Computed values

## Co2NiSi6 [I4/mmm], (100) surface, 7.5 Å film
DFT (PBEsol) results
workfunction: 5.09 eV

## TiNbCu2 [P4mm], (110) surface, 4.4 Å film
r2SCAN meta-GGA results
workfunction: 4.21 eV

## Cu, (0001) film, about 14 Å thick
DFT (PBEsol) results
workfunction: 4.97 eV

## AuCuSn8(010) slab [C222], 11.8 Å thick film
DFT (PBE) results
workfunction: 4.00 eV